Computed values

RbVBr3 (P63/mmc), (10-10) surface, 12.7 Å film by DFT-r2SCAN → highest spin magnetic moment among all atomic sites 2.660 μ_B